Simulation summary

r2SCAN+rVV10 run on amorphous SiO2 with 4.1 OH per nm², carrying the product of Ru(chd)(CO)3 → Ru(chd)(CO)2* + CO, reaction Ru(chd)(CO)2* + H2 → Ru(chd)(CO)2(H2) (which leaves the surface), 1.45 nm² cell (remark: one patch of a glass that a learned potential made; the precursor's own reaction is doubtful; the slab has a lower form) finished: transition-state Bader charge of the reacting O atom = -1.49 e, transition-state Bader charge of the reacting Ru atom = 0.80 e
r2SCAN+rVV10 run on amorphous HfO2 with 6.7 OH per nm², reaction O-H* + HfCp2Me2 → O-Hf(C5H5)2Me* + CH4 (HfCp2Me2 = bis(cyclopentadienyl)dimethylhafnium) at a full inhibitor layer of (dimethylamino)trimethylsilane (bound by SiMe3(NMe2) + H* → SiC3H9* + C2H7N; 2.5 per nm²), less one molecule per cell,, 1.19 nm² cell (remark: one patch of a glass that a learned potential made) finished: transition-state Bader charge of the reacting O atom = -1.32 e, transition-state Bader charge of the reacting H atom = 0.41 e, transition-state Bader charge of the reacting Hf atom = 2.18 e, transition-state Bader charge of the reacting C atom = -0.49 e
r2SCAN+rVV10 run on amorphous Al2O3 surface with an OH density of 7.2 nm⁻², reaction OH* + imidazole → N2C3H3* + H2O, 1.11 nm² cell (remark: one patch of a glass that a learned potential made; other bonds change too; the slab has a lower form) finished: transition-state Bader charge of the reacting O atom = -1.30 e, transition-state Bader charge of the reacting N atom = -1.40 e, transition-state Bader charge of the reacting H atom = 0.60 e